DFT results

Crystal  Symmetry  Case  Functional  Remark  E_rel (reference: R3 ordering, 25% unlike pairs) [meV atom⁻¹]
ordered In0.5Ga0.5AlO3  R3  R3 order with 62% unlike pairs  BLYP+D3  doubtful: it includes the strain energy of another functional's geometry  8.227
ScInGa2O6  R3  R3 order with 38% unlike pairs  revPBE  doubtful: it includes the strain energy of another functional's geometry  1.636